Simulation summary

formula; space group; system; functional; remark; result; experiment
Sn2PbSi; P-4m2; -; PBEsol; -; E_f 0.22 eV atom⁻¹; -
ordered GeS0.2Te0.8; Cm; +2.4% (001) biaxial strain; GLLB-SC; -; mh* (harmonic average over directions) 0.304 m_0; -
bismuth-II; -; -; WC; -; N(E) within ~0.2 eV of EF 0.548 states/eV per atom; -
ordered Mg0.5Zn0.5; P63/mmc; -; PBEsol; doubtful: it includes the strain energy of another functional's geometry; E_f -0.06 eV atom⁻¹; MgZn (phase not stated): formation enthalpy -17.6 kJ/mol
TaSi4CGe4; R3m; -; PBE; -; cell volume per atom 19.8 A^3/atom; -
SrSn2Si2; P-3m1; -; MACE-MPA-0 (machine-learned potential); -; K0 43 GPa; -
Li2HfTeO6; R3; -; PBEsol; -; E_f -2.17 eV atom⁻¹; -
Zn3InGaO6; R3m; +3.6% (0001) biaxial strain; LDA; -; cell volume per atom 11.9 A^3/atom; -
Li3Bi; P63/mmc; -; PBE; without LO-TO splitting; top zone-centre optical mode 397 cm^-1; -
H2CdSiO4; Pm; -; PBE+U; -; electron effective mass m* 0.34 m_0; -
scandium dodecaboride; Fm-3m; -2.25% biaxial strain parallel to (110), zero out-of-plane strain; PBEsol; -; "⟨dNN⟩ 1.736 Å; shortest B–neighbor distance in the first coordination shell 1.637 Å; largest B–ligand distance in the first coordination shell 1.753 Å"; -
ordered InGa0.5Al0.5O3; P-6m2; -; revPBE+D3(BJ); -; lowest optical-branch frequency at the BZ center (negative for an imaginary mode) 90.01 cm^-1; -
YSc3InN5; Imm2; -; PBEsol; -; electron effective mass m* 0.29 m_0; -
SnTi2O6; C222; -; rigid-ion Morse (force field); -; cell volume per atom 20.7 A^3/atom; -
Ga5AlN6; Cm; -; SevenNet-l3i5 (machine-learned potential); -; lowest optical-branch frequency at the BZ center (negative for an imaginary mode) 139.2 cm^-1; -
magnesium zirconate; P4mm; -; LDA; doubtful: it relaxed to a cell whose proportions differ from the given one's by over 8%; calculated band gap 2.16 eV; -
β-CoGa; -; uniaxial strain ∥ [111]: -0.8%; revPBE+SOC; -; "N(E) within ~0.2 eV of EF 0.603 states/eV per atom; average band velocity magnitude at EF 2.544 10⁵ m/s"; -
Hg2CrO4; -; sheet; AM05; doubtful: it relaxed to a cell whose proportions differ from the given one's by over 8%; electron affinity (EA) 5.48 eV; -
ordered Ga0.5Al0.5N; P3m1; -1% (0001) biaxial strain; GW (G₀W₀@PBE); -; calculated band gap 4.18 eV; -
Cd4Hg2SeTe5; P3m1; -2.4% (0001) biaxial strain; PBEsol; -; calculated band gap 0.00 eV; -
Mn3PtO; P-4m2; same cell size and shape as Mn3PtN; PBEsol; -; magnetic moment 0.00 μB/atom; -
Al2Ge4O11; P-1; uniaxial strain ∥ [010]: +1%; r²SCAN+D3(BJ); -; "largest O–ligand distance in the first coordination shell 1.946 Å; mean ε_trans -0.280 %"; -
ZrTi5N6; C2/m; +1.5% [100] uniaxial strain, lateral dimensions fixed; PBEsol; -; "N(E) within ~0.4 eV of EF 0.417 states/eV per atom; strain energy 3.358 meV/atom; uniaxial stress (tension positive) 7.497 GPa"; -
Ca2ZrSnO6; P4/mmm; -; AM05; -; cell volume per atom 13.5 A^3/atom; -